Simulation summary

[HSE06 on r2SCAN geometries] amorphous Ga₂O₃, Ga atom (bonded to 5 O; 3.58 Å from the defect) at an O vacancy (charge +2; the missing O was bonded to 3 Ga; nearest metals Ga at 1.9 Å, Ga at 1.9 Å, Ga at 2.0 Å, Ga at 3.1 Å and Ga at 3.2 Å) (remark: such values missed their lab check; a learned potential made the glass): ⁷¹Ga C_Q = -17.6 MHz
[r2SCAN] amorphous Ga-Zn oxide (Ga:Zn = 1:1), Ga atom (bonded to 4 O; 3.34 Å from the defect) at an O vacancy (charge 0; the missing O was bonded to 2 Ga and 1 Zn; nearest metals Zn at 1.5 Å, Ga at 1.6 Å, Ga at 2.5 Å, Zn at 3.0 Å and Ga at 3.3 Å) (remark: such values missed their lab check; a learned potential made the glass): ⁷¹Ga C_Q = -10.9 MHz, quadrupolar asymmetry parameter ηQ = 0.55
[HSE06 on r2SCAN geometries] amorphous Ga-Zn mixed oxide with a molar Ga-to-Zn ratio of 1:2, Ga atom (neighbours O at 1.82, 1.82 and 1.91 Å; H at 1.58 Å; nearest metal Zn at 2.59 Å; 1.58 Å from the defect) at an O vacancy holding one H (charge -1; as H on metal; the missing O was bonded to 1 Ga and 3 Zn; nearest metals Zn at 1.7 Å, Ga at 1.9 Å, Zn at 1.9 Å, Zn at 2.0 Å and Zn at 3.5 Å) (remark: such values missed their lab check; a learned potential made the glass; it may ionize in a larger cell; metals trap two of the electrons, and in HSE06 such forms are almost never as stable as charge +1): ⁷¹Ga C_Q = 22.7 MHz, quadrupolar asymmetry parameter ηQ = 0.70
[HSE06 on r2SCAN geometries] amorphous In-Ga-Zn oxide (In:Ga:Zn = 1:4:1), Ga atom (bonded to 6 O; 3.79 Å from the defect) at an O vacancy (charge +2; the missing O was bonded to 3 In and 1 Ga; nearest metals In at 2.4 Å, In at 2.5 Å, In at 2.5 Å, Ga at 2.5 Å and Ga at 3.2 Å) (remark: such values missed their lab check; a learned potential made the glass; includes a lasting rearrangement of the glass): ⁷¹Ga C_Q = -6.7 MHz
[r2SCAN with semicore states] amorphous In-Ga oxide (In:Ga = 1:2), Ga atom (bonded to 4 O at 1.85 to 1.88 Å), defect-free, quenched sample 8 (remark: such values missed their lab check; a learned potential made the glass): ⁷¹Ga C_Q = 13.7 MHz
[r2SCAN with semicore states] a-InGaZnO (In:Ga:Zn = 3:1:1), Ga atom (bonded to 4 O at 1.86 to 1.99 Å), pristine, quenched model 8 (remark: such values missed their lab check; a learned potential made the glass): ⁷¹Ga C_Q = 15.0 MHz
[r2SCAN] amorphous InGaZnO4, Ga atom (bonded to 5 O; 3.47 Å from the defect) at interstitial H (charge -1; as H on metal; nearest metals Zn at 1.6 Å, In at 1.9 Å, Zn at 2.5 Å, Ga at 3.5 Å and Ga at 3.5 Å) (remark: such values missed their lab check; a learned potential made the glass; usually not the lowest form at this charge): ⁷¹Ga C_Q = 19.2 MHz, quadrupolar asymmetry parameter ηQ = 0.23
[r2SCAN with semicore states] amorphous Ga-Zn mixed oxide with a molar Ga-to-Zn ratio of 1:5, Ga atom (bonded to 5 O at 1.87 to 2.30 Å), pristine, quenched model 7 (remark: such values missed their lab check; a learned potential made the glass; the sign means little, as η is near 1): ⁷¹Ga C_Q = -16.1 MHz
[LAK on r2SCAN geometries] amorphous In-Ga oxide (In:Ga = 1:5), Ga atom (bonded to 5 O; 3.76 Å from the defect) at interstitial H (charge -1; as H on metal; nearest metals Ga at 1.6 Å, Ga at 2.1 Å, In at 2.9 Å, Ga at 3.0 Å and Ga at 3.0 Å) (remark: such values missed their lab check; a learned potential made the glass; usually not the lowest form at this charge): ⁷¹Ga C_Q = 21.0 MHz
[r2SCAN] amorphous In-Ga-Zn oxide (In:Ga:Zn = 1:3:2), Ga atom (neighbours O at 1.83, 1.85, 1.86 and 1.87 Å; nearest metal Ga at 2.81 Å; 2.18 Å from the defect) at an O vacancy (charge +2; the missing O was bonded to 2 Ga and 1 Zn; nearest metals Ga at 2.0 Å, Zn at 2.2 Å, Ga at 2.2 Å, Ga at 2.9 Å and Ga at 2.9 Å) (remark: such values missed their lab check; a learned potential made the glass): ⁷¹Ga C_Q = 19.2 MHz, quadrupolar asymmetry parameter ηQ = 0.26
[HSE06 on r2SCAN geometries] amorphous In-Ga mixed oxide with a molar In-to-Ga ratio of 1:1, Ga atom (neighbours O at 1.95, 1.95, 1.97 and 1.97 Å; H at 1.55 Å; nearest metal In at 2.82 Å; 1.55 Å from the defect) at interstitial H (charge -1; as H on metal; nearest metals Ga at 1.5 Å, In at 2.0 Å, In at 2.8 Å, Ga at 3.1 Å and In at 3.5 Å) (remark: such values missed their lab check; a learned potential made the glass; usually not the lowest form at this charge): ⁷¹Ga C_Q = -30.9 MHz, quadrupolar asymmetry parameter ηQ = 0.63
[HSE06 on r2SCAN geometries] a-InGaZnO (In:Ga:Zn = 5:1:3), Ga atom (with a share of the trapped electrons; neighbours O at 1.84, 1.92 and 1.98 Å; nearest metal In at 2.86 Å; 1.84 Å from the defect) at an O vacancy holding one H (charge -1; as H on metal; the missing O was bonded to 2 In, 1 Ga and 1 Zn; nearest metals Ga at 1.8 Å, In at 2.1 Å, In at 2.2 Å, Zn at 2.2 Å and In at 3.5 Å) (remark: such values missed their lab check; a learned potential made the glass; it may ionize in a larger cell; metals trap two of the electrons, and in HSE06 such forms are almost never as stable as charge +1): ⁷¹Ga C_Q = -20.6 MHz, quadrupolar asymmetry parameter ηQ = 0.62
[LAK on r2SCAN geometries] amorphous Ga-Zn mixed oxide with a molar Ga-to-Zn ratio of 5:1, Ga atom (bonded to 4 O; 3.88 Å from the defect) at an O vacancy (charge +2; the missing O was bonded to 2 Ga and 1 Zn; nearest metals Ga at 2.0 Å, Ga at 2.1 Å, Zn at 2.5 Å, Ga at 3.6 Å and Zn at 3.7 Å) (remark: such values missed their lab check; a learned potential made the glass): ⁷¹Ga C_Q = -20.8 MHz
[LAK on r2SCAN geometries] a-InGaZnO (In:Ga:Zn = 1:2:1), Ga atom (bonded to 4 O; 3.26 Å from the defect) at an O vacancy (charge 0; the missing O was bonded to 1 In and 2 Ga; nearest metals Ga at 1.6 Å, Ga at 1.6 Å, In at 2.9 Å, Ga at 3.1 Å and Zn at 3.1 Å) (remark: such values missed their lab check; a learned potential made the glass): ⁷¹Ga C_Q = 16.9 MHz
[HSE06 on r2SCAN geometries] a-InGaZnO (In:Ga:Zn = 1:3:6), Ga atom (bonded to 4 O; 3.42 Å from the defect) at an O vacancy holding one H (charge +1; as H on metal; the missing O was bonded to 1 Ga and 3 Zn; nearest metals Ga at 1.8 Å, Zn at 2.0 Å, Zn at 2.3 Å, Zn at 2.8 Å and Ga at 3.4 Å) (remark: such values missed their lab check; a learned potential made the glass; the sign means little, as η is near 1): ⁷¹Ga C_Q = -7.8 MHz
[HSE06 on r2SCAN geometries] amorphous In-Ga mixed oxide with a molar In-to-Ga ratio of 3:1, Ga atom (bonded to 4 O; 2.79 Å from the defect) at interstitial H (charge -1; as H on metal; nearest metals In at 1.8 Å, In at 1.9 Å, Ga at 2.8 Å, In at 3.1 Å and In at 3.4 Å) (remark: such values missed their lab check; a learned potential made the glass; usually not the lowest form at this charge): ⁷¹Ga C_Q = 19.6 MHz
[LAK on r2SCAN geometries] amorphous In-Ga mixed oxide with a molar In-to-Ga ratio of 2:1, Ga atom (bonded to 5 O; 2.29 Å from the defect) at an O vacancy (charge 0; the missing O was bonded to 2 In and 2 Ga; nearest metals In at 1.8 Å, Ga at 1.8 Å, In at 2.1 Å, Ga at 2.3 Å and Ga at 3.7 Å) (remark: such values missed their lab check; a learned potential made the glass): ⁷¹Ga C_Q = 16.9 MHz
[r2SCAN with semicore states] amorphous Ga-Zn mixed oxide with a molar Ga-to-Zn ratio of 2:1, Ga atom (bonded to 4 O at 1.83 to 1.89 Å) (the highest in coupling of 3 such), pristine, quenched model 7 (remark: such values missed their lab check; a learned potential made the glass): ⁷¹Ga C_Q = 20.1 MHz
[LAK on r2SCAN geometries] a-InGaZnO (In:Ga:Zn = 1:1:2), Ga atom (bonded to 4 O; 3.73 Å from the defect) (the lower in coupling of 2 such) at an O vacancy with one H 4.8 Å away (charge -1; as H on metal; the missing O was bonded to 1 In and 2 Zn; the metals nearest to the vacant site are In at 1.4 Å, Zn at 2.0 Å, Zn at 2.5 Å, Zn at 3.1 Å and Zn at 3.3 Å) (remark: such values missed their lab check; a learned potential made the glass; metals trap two of the electrons, and in HSE06 such forms are almost never as stable as charge +1): ⁷¹Ga C_Q = -18.7 MHz